DFT results

HSE06 on r²SCAN geometries run on a-InGaZnO (In:Ga:Zn = 2:2:1), O atom (bonded to 1 In, 2 Ga and 1 Zn; 3.31 Å from the defect) at interstitial H (charge -1; as a hydroxyl; nearest metals Ga at 2.3 Å, In at 2.4 Å, In at 2.4 Å, Zn at 2.5 Å and Ga at 2.5 Å) (remark: such values missed their lab check; a learned potential made the glass; it may ionize in a larger cell; metals trap two of the electrons, and in HSE06 such forms are almost never as stable as charge +1) finished: ¹⁷O NMR quadrupolar coupling parameter C_Q = -2.37 MHz
LDA run on monoclinic (P21/c) ZrO2 with Ti on 6.25% of the cation sites, clamped to the polar phase's (111) plane at -1% biaxial strain, in its own lowest orientation, one quasi-random Zr30Ti2O64 cell (remark: not checked against measurements; the monoclinic phase is strongly distorted) finished: minimum pseudocubic lattice parameter = 5.011 Å, intermediate pseudo-cubic cell parameter = 5.119 Å, longest pseudocubic lattice parameter = 5.311 Å